Computed values

compound & space group & case & theory & remark & quadrupolar coupling constant of ⁹¹Zr [MHz] & asymmetry of the EFG tensor & atomic spin population (Voronoi partitioning) [electrons] & s-projected spin magnetization within the atom's PAW sphere [electrons] & p-projected spin magnetization within the atom's PAW sphere [electrons] & d-orbital spin population in the atom's PAW sphere [electrons] \\
\hline
monoclinic ZrO2 & P21/c & C on O's site next to Ge on Zr's site, charge -1, spin 1/2, on the O site with 4 Zr at a mean 2.21 Å, about C1 symmetry, nucleus: Zr with 6 O at 2.02 to 2.34 Å and 1 C at 2.32 Å, 2.32 Å from the atom with the most spin & HSE06 hybrid DFT & this charge is never the stable one & -34.8 & 0.74 & 0.019 & 0.002 & 0.002 & 0.005 \\